[r2SCAN+rVV10] NH-terminated TiN(111) (1 ML of NH on the sites of the next N layer), surface Ti atom (bonded to 3 N, and to 3 O of the adsorbate; 1.0 Å above the adsorbate-free surface's top heavy atom) beside intact adsorbed O3, coverage = 1.08/nm2 (remark: an idealized termination; at best metastable, as a reacted form is lower; a bond of the surface opens): shortest bond length Ti-N = 1.94 Å, longest bond length Ti-N = 2.04 Å, shortest bond length Ti-O (to the adsorbate) = 1.95 Å, longest bond length Ti-O (to the adsorbate) = 2.01 Å